First-principles data

We ran r2SCAN on migration of the Ni interstitial in niobium nitride Nb4N3 in I4/mmm, no. 139 (remark: not checked against measurements; a lower path may be missing) and found that its migration barrier within the (001) plane is 3.54 eV, its upper-bound activation energy for migration in three dimensions is 4.25 eV and its transition-state solution energy of Ni, highest saddle, vs. elemental bulk Ni is 5.60 eV. We ran r2SCAN on Sc diffusion by exchange with a vacancy in tantalum(III) nitride in P-62m, no. 189 (on Ta's site, paired with a vacancy of Ta) (remark: not checked against measurements; activation energies built on it missed their lab check) and found that its migration barrier within the (001) plane is 3.85 eV, its upper-bound activation energy for migration in three dimensions is 4.06 eV and its energy of the highest solute–vacancy exchange transition state above the lowest-energy solute–vacancy pair is 2.53 eV. We ran r2SCAN on migration of the vanadium interstitial in rutile germanium oxide (path: the lowest for long-range travel along one line, charge +3) (remark: not checked against measurements) and found that its barrier height for migration is 0.74 eV and its migration volume (positive if pressure raises the barrier) is 1.0 Å^3. We ran RPBE on diffusion of the pair of substitutional Si and a vacancy on Cu sites along the (101)[010] symmetric tilt grain boundary in θ-CuAl2 (remark: not checked against measurements; a path might leave an antisite behind; a lower structure of the clean boundary exists; a lower path may exist) and found that its diffusion barrier along [010] is 1.20 eV, its diffusion barrier along [-101] is 1.20 eV, its minimum migration barrier over directions, relative to the bulk value is 0.31 eV and its migration barrier in the easiest direction minus the bulk's, plus the segregation energy is 0.29 eV.